At the r²SCAN level, a regular aluminum–oxygen bond near the interface of Al₂O₃ on As-terminated In₀.₅Ga₀.₅As(001) (1.0 Å into the amorphous Al2O3 from interface 1, the upper As-terminated (001) face of In0.5Ga0.5As against Al2O3, total charge 0, reaction: Al-O + NH3 → Al-NH2 + H-O) (remark: one path at one site in one model; the bonds that change differ from those named; an end point may not be fully relaxed; not checked against measurements) shows an energy of the reaction-path starting point relative to the neutral site and NH₃ at infinite separation of -0.55 eV and a relative energy of the transition state (zero: separated neutral site and NH₃ gas molecule) of 2.29 eV.
At the r2SCAN+rVV10 level, a regular Si-O bond near the o-Hf₀.₅Zr₀.₅O₂(100)/a-SiO₂ interface (0.6 Å into the amorphous SiO2 from interface 1, total charge 0, reaction: among the atoms of Si-O + NH3, a step that breaks Hf-O, Hf-O and N-H and forms Hf-O and O-H) (remark: one path at one site in one model; not checked against measurements) shows an energy of the reaction-path starting point relative to the neutral site and NH₃ at infinite separation of -1.82 eV and a formation energy of the final state from the neutral site and gas-phase NH₃ of 0.67 eV.